First-principles data

Crystal, Space group, Functional, Result
Ni2Zn3, P4/mmm, r2SCAN meta-GGA, hyperbolic bandwidth 0.00 eV; absorptive part ε2 of the interband dielectric function averaged from 800 to 2500 nm 36
SrRh2Si, "Pmmn, no. 59", r2SCAN meta-GGA, avg. Bader vol. (Sr) 19.3 Å³; avg. Bader vol. (Rh) 22.2 Å³; avg. Bader vol. (Si) 14.6 Å³
C18H34N4O6, "P-1, no. 2", r2SCAN+rVV10, effective mass of electrons along the crystallographic a axis 1.9 m₀
LuScO2I2, C2/m, r2SCAN meta-GGA, electronic band gap at the r2SCAN level without SOC 2.67 eV
Y3Mg3PdCuGa, "P-6, no. 174", r2SCAN meta-GGA, wavelength of the reflectance dip 650 nm; reflectance at the dip 57 %
Ti3V2O9, C2/c, r2SCAN+U, pressure coefficient of the band gap dE_g/dP -3.9 meV/GPa; computed dE_g/d ln V 0.85 eV; computed dE_g^dir/d ln V 0.85 eV; logarithmic volume derivative of the magnetic moment 0.29; bulk modulus (K) 219 GPa
Ti6Fe5Zn, "Immm, no. 71", r2SCAN meta-GGA, average partial charge on titanium by Bader partitioning 1.21 e; average partial charge on iron by Bader partitioning -1.26 e; average partial charge on zinc by Bader partitioning -0.96 e
Yb3TaO6, "C2/m, no. 12", r2SCAN meta-GGA, total spin magnetization with SOC 0.69 μB per formula unit
Y3Pt2Zn4, "C2/m, no. 12", r2SCAN meta-GGA, computed bandgap energy 0.0 eV
olivine-type MgCoSiO4, -, r2SCAN+U, magnetic moment 0.0 μ_B/atom
Y3ScZn8, R3m, r2SCAN meta-GGA, imaginary dielectric function ε2 (interband only) at 0.5 eV 80; imaginary dielectric function ε2 (interband only) at 0.75 eV 77; imaginary dielectric function ε2 (interband only) at 1 eV 51; imaginary dielectric function ε2 (interband only) at 1.25 eV 31; imaginary dielectric function ε2 (interband only) at 1.5 eV 25; imaginary dielectric function ε2 (interband only) at 2 eV 13
CsLiUP2S8, "R-3c, no. 167", r2SCAN+rVV10, lithium electric field gradient (Vzz) -0.081 ×10²¹ V/m²; quadrupole asymmetry parameter for lithium 0.12; Li quadrupolar coupling magnitude 0.078 MHz; highest-frequency Li NQR line 0.039 MHz; phosphorus electric field gradient (Vzz) 1.22 ×10²¹ V/m²; quadrupole asymmetry parameter for phosphorus 0.28
Ba2PdAuP2, "P-6m2, no. 187", r2SCAN+rVV10, free-carrier plasma energy without interband screening 3.46 eV; lowest unscreened intraband plasma energy over electric-field directions 0.24 eV; lowest plasmon energy 1.64 eV; optical transparency window width ΔE above the plasmon 0.00 eV; absorptance averaged over the solar spectrum in the opaque limit 58 %; visible transmittance T_vis at a film thickness of 10 nm 46 %
FeSnIrO6, P-31c, r2SCAN+U, iron 3d occupation number per atom 5.6; occupied Fe 3d band center relative to the Fermi level -6.96 eV; tin 5s occupation number per atom 0.6; occupied Sn 5s band center relative to the Fermi level -7.23 eV; tin 5p occupation number per atom 0.8; occupied Sn 5p band center relative to the Fermi level -5.47 eV
LaCe2UO8, Pmmm, r2SCAN+U, lanthanum 5d occupation number per atom 1.1; DOS-weighted average of E − E_VBM over occupied La 5d states -3.58 eV; lanthanum 4f occupation number per atom 0.2; DOS-weighted average of E − E_VBM over occupied La 4f states -2.42 eV; cerium 5d occupation number per atom 1.3; DOS-weighted average of E − E_VBM over occupied Ce 5d states -3.95 eV
Ca2IrAl3, "P6_3/mmc, no. 194", r2SCAN meta-GGA, CIE L* 76; colour parameter a* 3; b* value -3; chroma in the CIE L*a*b* colour space 5